{"compound": "CrV7Si3BO16", "space_group": "R3m, rhombohedral", "method": "r2SCAN meta-GGA", "net magnetic moment μ [μB/atom]": 0.0}
{"compound": "Co2Ga", "space_group": "I4/mmm, tetragonal", "method": "r2SCAN meta-GGA", "net magnetic moment μ [μB/atom]": 1.1}
{"compound": "ZrAg3Si", "space_group": "P4/m", "method": "r2SCAN meta-GGA", "net magnetic moment μ [μB/atom]": 0.0}
{"compound": "Sc3GaO6", "space_group": "R-3, rhombohedral", "method": "r2SCAN+U", "net magnetic moment μ [μB/atom]": 0.0}
{"compound": "LiAlB4C4", "space_group": "P63mc, hexagonal", "method": "r2SCAN meta-GGA", "net magnetic moment μ [μB/atom]": 0.0}
{"compound": "B2SeS2", "space_group": "P-4m2, tetragonal", "method": "r2SCAN+rVV10", "net magnetic moment μ [μB/atom]": 0.0}
{"compound": "Ni3SnO5", "space_group": "Pca21, orthorhombic", "method": "r2SCAN+U+rVV10", "net magnetic moment μ [μB/atom]": 0.0}
{"compound": "NiCr2ZrO6", "space_group": "R-3, rhombohedral", "method": "r2SCAN+U", "net magnetic moment μ [μB/atom]": 0.0}
{"compound": "Mn3Ni", "space_group": "P63/mmc, hexagonal", "method": "r2SCAN meta-GGA", "net magnetic moment μ [μB/atom]": 0.9}
{"compound": "ZrVSbO7", "space_group": "Cmce, orthorhombic", "method": "r2SCAN+rVV10", "net magnetic moment μ [μB/atom]": 0.0}
{"compound": "RbPaS3", "space_group": "I4/mcm, tetragonal", "method": "HSEsol", "net magnetic moment μ [μB/atom]": 0.0}
{"compound": "Cs2ErInBr6", "space_group": "C2/c, monoclinic", "method": "r2SCAN+rVV10", "remark": "4f moments left out", "net magnetic moment μ [μB/atom]": 0.0}
{"compound": "Ag3Sn6As", "space_group": "Pmc21, orthorhombic", "method": "r2SCAN meta-GGA", "net magnetic moment μ [μB/atom]": 0.0}
{"compound": "TlLaTe2", "space_group": "Fm-3m", "method": "r2SCAN+rVV10", "net magnetic moment μ [μB/atom]": 0.0}
{"compound": "Ta2Bi2O", "space_group": "P1, triclinic", "method": "r2SCAN+rVV10", "net magnetic moment μ [μB/atom]": 0.0}
{"compound": "Ag3AlP2", "space_group": "Ibam, orthorhombic", "method": "r2SCAN+rVV10", "net magnetic moment μ [μB/atom]": 0.0}